Computed values

According to HSE06 ΔSCF, an N atom (bonded to 1 H at 1.01 Å and 2 Si at 1.71 Å; 5.5 Å into the amorphous Si3N4 from the interface at the Ga face (0001) of GaN) in a stack of Si3N4 on the polar planes of GaN (remark: atoms' shifts narrowly missed their lab check; one small model of the interface; includes this model's interface dipole) has a N 1s XPS peak shift toward higher binding energy from the average position inside the GaN of 0.04 eV.

According to DFT-r2SCAN, a H interstitial neighboring the O self-interstitial in monoclinic HfZrO4 [Pc] (polar orthorhombic phase, Hf and Zr in alternate (001) planes, charge -3, C1 symmetry, local vibrational mode: the 3rd highest of 4) has a harmonic ¹⁶O → ¹⁸O isotope shift for the defect O atom of -1.6 cm^-1.

According to PBE0-D3(BJ)//ωB97X-D3(BJ), gaseous NiOBr (name: bromooxonickel) (remark: the doublet is spin-contaminated, so the true gap may differ much) has an electronic energy difference E(doublet) − E(quartet) of 0.31 eV.

At the LAK on r2SCAN geometries level, an O atom (bonded to 4 In; to 3 In without the defect; 2.89 Å from the defect) at interstitial H (charge -1; as H on metal; nearest metals In at 1.7 Å, In at 2.0 Å, In at 3.0 Å, In at 3.1 Å and In at 3.1 Å) in amorphous In2O3 (remark: such values missed their lab check; a learned potential made the glass; usually not the lowest form at this charge; includes a lasting rearrangement of the glass; the sign means little, as η is near 1) shows a ¹⁷O quadrupole coupling constant (C_Q) of -1.90 MHz.